| compound | case | functional | remark | result |
|---|---|---|---|---|
| amorphous InGaZnO4 with 6.9 OH per nm² | band of the symmetric Sn-C stretch of CH3 bonded to Sn (one mode per cell) at the reacting site before the step O-SnMe3* + H2O → O-SnMe2(OH)* + CH4 (earlier: SnMe4 binds at O-H and loses Me as CH4), 1.2 nm² cell | PBEsol | not checked against measurements; one small patch, and a learned potential made the glass; rough, from few k-points | sum of the two in-plane components of the infrared intensity per cell 13 km/mol |
| hydroxylated (101) face of α-cristobalite SiO2 with 4.9 OH nm⁻² present as single silanols | band of the bend of OH bonded to Zr (2 modes per cell) at the reacting site before the step Zr-O-H* + Hf(NMe2)4 → Zr-O-Hf(NMe2)3* + HNMe2 (earlier: ZrCl4 binds at O-H and loses Cl as HCl, then H2O replaces the grafted group's Cl with OH, releasing HCl (three times)), slab model with a cell area of 1.6 nm² | r2SCAN+rVV10 | not checked against measurements; less sure, as it couples to atoms that were held | infrared intensity I_⊥ (per cell, field perpendicular to the surface plane) 3.3 km/mol |
| bare Ru(0001) surface | band of the wag of H bonded to Ru and Si (2 modes per cell) at the reacting site after the step SiH3(NiPr2) → SiH3* + NiPr2*, slab model with a cell area of 1.0 nm² | r2SCAN+rVV10 | not checked against measurements; the product may have lower forms | infrared intensity I_⊥ (per cell, field perpendicular to the surface plane) 0.0 km/mol |
| silicon (001) (clean, 2x1 reconstruction) | band of the rock of CH3 bonded to Si (mixed with the wag of SiH2 bonded to C and Ge; the lower in wavenumber of 2 such; one mode per cell) at the reacting site after the step SiH3CH3(g) → SiH2CH3* + H* (at neighbouring atoms of two dimers in one row (bare Si and bare Ge)), slab model with a cell area of 2.4 nm² | r2SCAN+rVV10 | not checked against measurements; the product may have lower forms | infrared intensity I_⊥ (per cell, field perpendicular to the surface plane) 97 km/mol |